First-principles data

Ti3Ru8Al5 (I4mm), point defect Ge_Al (site 1 of 5), 1 out of 10; PBEsol; substitution energy 0.05 eV